Simulation summary

| crystal | symmetry | system | theory | remark | result |
|---|---|---|---|---|---|
| zinc-blende indium monophosphide | F-43m | defect pair of O at the P position and O at the P position, charge +2, C2v symmetry, atom: one of the defect's two O, with 3 In as neighbours | r2SCAN meta-GGA | the structure may be metastable in r2SCAN | highest local vibrational mode (LVM) frequency with only this atom allowed to move 390 cm⁻¹; Einstein wavenumber along the intermediate principal axis (all other atoms fixed) 374 cm⁻¹; Einstein wavenumber along the softest principal axis (all other atoms fixed) 219 cm⁻¹ |
| Si-Si oxidation in SiHF2-SiH3 (Si cluster model) by aqueous H2O2 + HF | - | 3 extra explicit H2O, preassociated etchant at 1 mol/L, multistep oxidation | ωB97M-V/SMD//B3LYP-D4 | this method missed its lab check; the change with temperature is unreliable | ΔG‡(80 °C, largest rise from reactants or any earlier minimum) 67.6 kJ mol⁻¹; lg(k/s⁻¹) per bond from Eyring theory at 80 °C and c(preassociated etchant) = 1 mol/L 2.9 |
| β-Si3N4(0001) with 6.0 NH2 and 6.0 NH per nm² | - | band of the antisymmetric N-H stretch of weakly hydrogen-bonded NH2 bonded to Si (2 modes per cell) at the reacting site after the step N-MoF5* + NH3 → N-MoF4(NH2)* + HF (earlier: MoF6 binds at N-H and loses F as HF; one surface proton had also moved), 1.5 nm² cell | DFT (PBEsol) | not checked against measurements; the product may have lower forms; rough, from few k-points | in-plane infrared intensity I_x + I_y per cell 140 km/mol |
| monoclinic hafnium(IV) oxide | P2_1/c | defect pair of Sn at the Hf position and F at the O position, charge 0, spin 1/2, on the O site with 3 Hf at a mean 2.08 Å, about C1 symmetry, nucleus: O with 3 Hf at 2.09 to 2.20 Å, 2.55 Å from the atom with the most spin | HSE06 hybrid DFT | this charge is never the stable one | principal component of A(¹⁷O) with the smallest absolute value -45.7 MHz; ¹⁷O HFC principal value A_ii (second largest in magnitude) -45.7 MHz; principal component of A(¹⁷O) with the largest absolute value -73.9 MHz; core correction A_1c to the ¹⁷O Fermi-contact hyperfine coupling 7.02 MHz |
| initially bare Si-Co-Si-trilayer-terminated CoSi2(111) after adsorption of 16.4 N per nm² | - | reaction N(g) → N(surface), periodic surface cell, 1.10 nm² in area | RPBE//r²SCAN+rVV10 | not checked against measurements; a rebuilt layer, which a real surface needn't reach; r2SCAN+rVV10's magnetism here may be an artefact | coverage-averaged reaction energy, 0 → this coverage -5.81 eV |
| the gas-phase protolysis InCl3 + CH3SH → In(CH3S)Cl2 + HCl | - | - | CCSD(T)//ωB97X-D3(BJ) | the same calculation in ωB97M-V missed its lab check on activation energies; the saddle lies below the separated products; its basis overbinds saddles with such heavy atoms, so the barrier is probably too low | ΔH‡ (298 K, singlet path, vs. separated reactants) -8.5 kJ mol⁻¹ |
| OH-terminated α-cristobalite SiO2(101) bearing 4.9 single Si–OH groups per square nanometer | - | Zr atom (in C13H17O4Zr; bonded to O and 6 C, and to O of the surface) of the adsorbed product of the step O-Zr(MeCp)2(OMe)* + O3 → O-Zr(MeCp)(OMe)(MeCpO3)* (earlier: Zr(MeCp)2Me(OMe) binds at O-H and loses Me as CH4), surface concentration Γ = 0.61 nm⁻² | PBEsol ΔSCF on r²SCAN+rVV10 geometries | not checked against measurements; the product may have lower forms; less sure for a transition metal in a compound | core-level Zr 3d5/2 binding-energy shift (relative to Zr bonded to O and 11 C in gaseous Zr(MeCp)2Me(OMe)) 1.32 eV |
| bilayer of ZrSSe (Se-Zr-S from the bottom) on ZrSSe (S-Zr-Se from the bottom) midway between AbC AcB and AbC BaC stacking | - | bottom-up stacking notation, uppercase anions | r²SCAN+rVV10 | not checked against measurements | relative energy ΔE (reference: AbC AcB stacking) 13.24 meV per unit cell; interlayer gap Δz between the interfacial atomic planes 3.255 Å |